- product complex (PC) for the ligand exchange RuHCl(CO)₃(g) + SiH₄(g) → RuH₂(CO)₃(g) + SiH₃Cl(g), singlet: PW6B95-D3(BJ)//ωB97X-D3(BJ) (remark: not checked against measurements) enthalpy at 298 K relative to the separated reactants -84.8 kJ/mol
- clean (1̄11)-oriented monoclinic ZrO₂ surface, C atom (in C3H9Si; bonded to 3 H and Si; one of 3 alike) of reacted SiMe3F (split into C3H9Si (on O) and F (on Zr)), coverage 0.75 per nm²: HSE06 ΔSCF on r2SCAN+rVV10 geometries (remark: its lab check passed, but had no case like this; other products may be lower) core-level C 1s binding energy (from the vacuum level of the adsorbate-free surface, calibrated to one measured line) 289.24 eV